Crystal  Space group  Functional  Cell volume per atom [Å3/atom]
CaPd2H2  Imm2  r²SCAN  12.6